First-principles data

Task: estimate the transition-state theory on optB88-vdW//r2SCAN+rVV10 (no better than guessing on published processes) result for the initial uptake of tricarbonyl(2,3-dimethylbutadiene)ruthenium after the inhibitor butanal (100 Pa; a full layer wherever it stays) on bare Ru(0001) surface versus a methylated amorphous SiO2 surface used to model SiOCH, with 2.8 Si-CH3 and 1.4 OH per nm² (precursor at 10 Pa) (remark: r2SCAN+rVV10 missed its lab check on sticking probabilities; first steps on ideal surfaces, not a film's selectivity; one patch of a glass that a learned potential made; the limits are for a further step that takes 1 s or no time; the slab may have a lower form; this approach missed its lab check on selectivity; uptake on Ru(0001) may be too high; uptake on SiOCH may be too low).
Answer: lower bound on log10 of the ratio of uptake rates, Ru(0001) to SiOCH, at 250 °C -2.8, lower bound on log10 of the ratio of uptake rates, Ru(0001) to SiOCH, at 350 °C -3.6, upper bound for the uptake rate on Ru(0001) relative to that on SiOCH, as log10, at 250 °C -0.9 and upper bound for the uptake rate on Ru(0001) relative to that on SiOCH, as log10, at 350 °C 0.2